Simulation summary

Within hybrid DFT (HSE06), the (100) facet of perovskite bismuth indate [#33] (11.9 Å thick film) is found to have a valence band maximum below the vacuum level of 6.78 eV.
Within DFT-PBEsol, the (100) facet of tetragonal AgCd2GaSe4 [#121] (6.0 Å thick film) is found to have a valence band maximum below the vacuum level of 5.70 eV.
Within DFT (r2SCAN), the (100) facet of orthorhombic Ca2PtO4 [#55] (8.6 Å thick film) is found to have a valence band maximum below the vacuum level of 4.32 eV.
Within DFT-PBEsol, the (010) surface of SrCa5S6 [C2/m] (12.1 Å film) is found to have a valence band maximum below the vacuum level of 4.49 eV.
Within r2SCAN+D3(BJ)-ATM, the (110) facet of ferroelectric orthorhombic zirconia (10.9 Å thick film) is found to have a valence band maximum below the vacuum level of 5.86 eV.
The (010) facet of monoclinic Na3BiO4 [#13] (13.4 Å thick film) was studied in DFT (LDA), where its valence band maximum below the vacuum level equals 5.06 eV.
The (100) facet of tetragonal Fr4OCl2 [#139] (8.7 Å thick film) was studied in hybrid DFT (HSE06), where its valence band maximum below the vacuum level equals 2.61 eV.
Within DFT-PBEsol, the (001) facet of orthorhombic Ca2CdO3 [#71] (5.0 Å thick film) is found to have a valence band maximum below the vacuum level of 2.99 eV.